InGa3AsP3 (Amm2) was studied in PET-OMat-S (machine-learned potential), where its mean atomic volume equals 23 A^3/atom.

Cd4S2SeTe (P3m1) was studied in PBEsol, where its polycrystalline shear modulus in the Voigt-Reuss-Hill approximation equals 15.00 GPa, its Hill-averaged Young's modulus equals 41.12 GPa, its C11 equals 73.56 GPa, its C12 equals 44.80 GPa, its C13 equals 38.63 GPa and its C33 equals 84.58 GPa.